Calculated properties

When RaBeSe2 (space group C2/c) is calculated with r²SCAN+rVV10, the volumetric mass density is 6.14 g/cc and the cohesive energy of the solid is 4.31 eV/atom. When BiCoO3 (space group Pnma) is calculated with r²SCAN+U, the volumetric mass density is 8.90 g/cc and the decomposition energy (negative if stable) is 101 meV atom⁻¹. When SrTh3Ni4 (space group Pmmn) is calculated with r²SCAN+rVV10, the volumetric mass density is 9.35 g/cc, the decomposition energy (negative if stable) is 68 meV atom⁻¹, the cohesive energy of the solid is 5.38 eV/atom and the D(EF) is 0.70 per eV per atom. We ran r2SCAN on BaTh2As3 (space group P-3m1) and found that its volumetric mass density is 7.57 g/cc, its decomposition energy (negative if stable) is 4 meV atom⁻¹, its cohesive energy of the solid is 5.35 eV/atom and its D(EF) is 0.33 per eV per atom. Measurements on LaBO3 (high-temperature monoclinic, P21/m) find a density of 5.12 g/cm³ (X-ray density). When aragonite-type LaBO3 is calculated with r2SCAN, the volumetric mass density is 5.30 g/cc and the cohesive energy of the solid is 7.07 eV/atom. We ran r2SCAN on In2O2(CO3) (space group Cm) and found that its volumetric mass density is 5.93 g/cc, its decomposition energy (negative if stable) is 125 meV atom⁻¹ and its cohesive energy of the solid is 4.85 eV/atom. When WB2P4 (space group P63mc) is calculated with r2SCAN, the volumetric mass density is 5.72 g/cc, the decomposition energy (negative if stable) is 25 meV atom⁻¹, the cohesive energy of the solid is 5.27 eV/atom and the D(EF) is 0.03 per eV per atom. As measured, Ba2Sb (I4/mmm) has a density of 5.23 g/cm³ (La2Sb type, X-ray diffraction). We ran r²SCAN+rVV10 on Ba2Sb (space group I4/mmm) and found that its volumetric mass density is 5.15 g/cc, its decomposition energy (negative if stable) is 22 meV atom⁻¹, its cohesive energy of the solid is 3.52 eV/atom and its D(EF) is 0.45 per eV per atom. When LaMgVO5 (space group P21/c) is calculated with r2SCAN, the volumetric mass density is 4.31 g/cc and the cohesive energy of the solid is 6.18 eV/atom. In the lab, CaWO4 (I41/a) shows a density of 6.1 g/cm³ (scheelite, single crystal). We ran PBE on CaWO4 (space group I41/a) and found that its volumetric mass density is 5.90 g/cc, its decomposition energy (negative if stable) is -123 meV atom⁻¹ and its cohesive energy of the solid is 6.46 eV/atom. When URh2B2C (space group I4/mmm) is calculated with r2SCAN, the volumetric mass density is 10.73 g/cc, the decomposition energy (negative if stable) is -21 meV atom⁻¹, the cohesive energy of the solid is 6.62 eV/atom and the D(EF) is 0.27 per eV per atom. When Na3ZnGaO4 (space group Pc) is calculated with r2SCAN, the volumetric mass density is 3.52 g/cc, the decomposition energy (negative if stable) is 120 meV atom⁻¹ and the cohesive energy of the solid is 3.76 eV/atom. We ran PBE on ScPd (space group Pm-3m) and found that its volumetric mass density is 6.90 g/cc, its cohesive energy of the solid is 4.81 eV/atom and its D(EF) is 0.68 per eV per atom. When Co2Ni2Si8H (space group P4mm) (spin polarization neglected) is calculated with r2SCAN, the volumetric mass density is 4.94 g/cc, the cohesive energy of the solid is 4.77 eV/atom and the D(EF) is 0.13 per eV per atom. We ran r²SCAN+rVV10 on K3AsSe3 (space group P213) and found that its volumetric mass density is 3.18 g/cc, its decomposition energy (negative if stable) is -49 meV atom⁻¹ and its cohesive energy of the solid is 3.06 eV/atom. When YAlF6 (space group R-3m) is calculated with r2SCAN, the volumetric mass density is 4.55 g/cc and the cohesive energy of the solid is 5.64 eV/atom.